First-principles data

Within ωB97X-D3(BJ), gaseous MoMeF3⁻ (quartet, anion of: trifluoro(methyl)molybdenum) is found to have a lowest integrated spin density on a single F atom (Hirshfeld partitioning) of 0.09 and a maximum Hirshfeld spin population ρs(F) of 0.11.

gaseous MoOF4⁺ (doublet, cation of: tetrafluorooxomolybdenum) was studied in ωB97X-D3(BJ), where its lowest integrated spin density on a single F atom (Hirshfeld partitioning) equals 0.00 and its maximum Hirshfeld spin population ρs(F) equals 0.99.

Within ωB97X-D3(BJ), gaseous IrHF3 (name: trifluorohydridoiridium) is found to have a lowest integrated spin density on a single F atom (Hirshfeld partitioning) of 0.05 and a maximum Hirshfeld spin population ρs(F) of 0.10.

gaseous RuMeF3 (name: trifluoro(methyl)ruthenium) was studied in ωB97X-D3(BJ) (remark: a ground state's spin is unsure), where its lowest integrated spin density on a single F atom (Hirshfeld partitioning) equals 0.06 and its maximum Hirshfeld spin population ρs(F) equals 0.18.

Within ωB97X-D3(BJ), gaseous CHF3⁻ (doublet, in loosely held pieces, anion of: trifluoromethane) (remark: the ion is at best metastable) is found to have a lowest integrated spin density on a single F atom (Hirshfeld partitioning) of 0.03 and a maximum Hirshfeld spin population ρs(F) of 0.10.